Computed values

crystal	space group	case	theory	Ga nearest-neighbour distance at the dislocation core (q = 0) [Å]	Loewdin partial charge of the gallium atom at the dislocation core, for overall defect charge 0 [e]	Hirshfeld magnetic moment of Ga at the dislocation core in charge state 0 [μ_B]	core-centre distance of the minimum-energy site, charge 0 [Å]	excess Voronoi volume, in the undecorated dislocation core, of the lowest-energy site for defect charge 0 [%]
cubic silicon (Si)	Fd-3m	Ga interstitial at the perfect screw dislocation, Burgers vector 1/2⟨110⟩, line along ⟨110⟩, core structure: glide set, reconstructed with a double period, one defect per 15.4 Å of line	DFT-r2SCAN	2.35	0.00	0.04	0.6	4.7